First-principles data

Q: What does r2SCAN+rVV10 give for C9H18B10 (space group P-1)?
A: The electron effective mass is 14.00 m_0.

Q: What does r2SCAN+U give for SrCrO(AsO4) (space group C2/c)?
A: The electron effective mass is 2.00 m_0.

Q: What does r2SCAN+rVV10 give for C31H16BF13N2 (space group P1, triclinic)?
A: The electron effective mass is 11.00 m_0.

Q: What does r2SCAN give for Ag7TaS6 (space group Pc)?
A: The electron effective mass is 0.31 m_0.

Task: estimate the r2SCAN result for Mg3AsN (space group P4/mbm, tetragonal).
Answer: electron effective mass 0.33 m_0

Q: What does r2SCAN+rVV10 give for CsCdAsS3 (space group P21/c)?
A: The electron effective mass is 2.00 m_0.

Q: What does r2SCAN give for Rb2CuRhF6 (space group Fm-3m, cubic)?
A: The electron effective mass is 1.30 m_0.

Q: What does r2SCAN give for SrSi7N10 (space group Pc, monoclinic)?
A: The electron effective mass is 0.49 m_0.

Q: What does r2SCAN+rVV10 give for Cs2SeS (space group P21/c, monoclinic)?
A: The electron effective mass is 2.70 m_0.

Q: What does r2SCAN+rVV10 give for C10H8AuCl2N3O3 (space group C2/c)?
A: The electron effective mass is 6.40 m_0.

Task: estimate the r2SCAN result for FeAsP (space group P2/m, monoclinic).
Answer: electron effective mass 1.30 m_0

Q: What does r2SCAN+U+rVV10 give for CrSn2F6 (space group P-1, triclinic)?
A: The electron effective mass is 1.30 m_0.

Q: What does r2SCAN+rVV10 give for C12H16CoN2O8 (space group Imm2, orthorhombic)?
A: The electron effective mass is 10.00 m_0.

Q: What does r2SCAN+rVV10 give for Cs3Sm2TbSe6 (space group C2/m)?
A: The electron effective mass is 0.48 m_0.

Task: estimate the r2SCAN result for LiCu3TiS4 (space group P-43m, cubic).
Answer: electron effective mass 1.70 m_0

Task: estimate the r2SCAN result for In3Ga5O12 (space group Ia-3d, cubic).
Answer: electron effective mass 0.23 m_0

Task: estimate the r2SCAN+rVV10 result for C11H11N3S2 (space group P-1).
Answer: electron effective mass 5.70 m_0

Task: estimate the r2SCAN+rVV10 result for LaHICl (space group P63mc, hexagonal).
Answer: electron effective mass 4.30 m_0

Q: What does r2SCAN+rVV10 give for CsLiPuBr5 (space group C2/c, monoclinic)?
A: The electron effective mass is 21.00 m_0.

Q: What does r2SCAN+rVV10 give for C7H8Br2Pd (space group Pnma, orthorhombic)?
A: The electron effective mass is 1.90 m_0.

Q: What does r2SCAN+U give for CuFeAlO4 (space group P21, monoclinic)?
A: The electron effective mass is 6.90 m_0.

Task: estimate the r2SCAN+U result for LiTl2CoF6 (space group Immm, orthorhombic).
Answer: electron effective mass 29.00 m_0

Q: What does r2SCAN+rVV10 give for C7H6CuN5 (space group P21, monoclinic)?
A: The electron effective mass is 9.70 m_0.

Q: What does r2SCAN+rVV10 give for Be2Br3Cl (space group Cm)?
A: The electron effective mass is 0.57 m_0.

Q: What does r2SCAN give for Zn3BeSe4 (space group P-43m, cubic)?
A: The electron effective mass is 0.17 m_0.

Q: What does r2SCAN+rVV10 give for La3CuSnSe7 (space group P63)?
A: The electron effective mass is 0.78 m_0.

Task: estimate the r2SCAN+rVV10 result for Tl2OsBr6 (space group I4/mmm, tetragonal).
Answer: electron effective mass 3.50 m_0

Task: estimate the r2SCAN+rVV10 result for Fr5BrF4 (space group C2/m, monoclinic).
Answer: electron effective mass 0.34 m_0

Q: What does r2SCAN give for Rb2SnF6 (space group P-3m1)?
A: The electron effective mass is 0.68 m_0.

Q: What does r2SCAN+rVV10 give for C19H13ClN2 (space group P-1, triclinic)?
A: The electron effective mass is 3.20 m_0.

Q: What does r2SCAN+rVV10 give for Cs2CaSnBr6 (space group Fm-3m, cubic)?
A: The electron effective mass is 0.51 m_0.

Task: estimate the r2SCAN+rVV10 result for cubic perovskite cesium calcium tribromide (space group Pm-3m, cubic).
Answer: electron effective mass 0.44 m_0